Simulation summary

Compound & Case & Method & Remark & Result \\
\hline
clean Si(001)-(2×1) surface & reaction AsH3(g) → AsH2* + H* (dissociative adsorption) at the two atoms of one dimer (bare Si and bare Si), 2.36 nm² cell & RPBE//r2SCAN+rVV10 & not checked against measurements & adsorption energy before reaction (negative if bound) -0.43 eV; reaction energy (from the separated reactants to the product) -1.87 eV \\
bare β-Si3N4(0001) & reaction Si2Cl6 → SiCl3* + SiCl3* (dissociative adsorption; SiCl3 = trichlorosilyl), 1.50 nm² cell & r2SCAN+rVV10 & not checked against measurements & adsorption energy before reaction (negative if bound) -3.63 eV; reaction energy (from the separated reactants to the product, at the best site found) -3.54 eV \\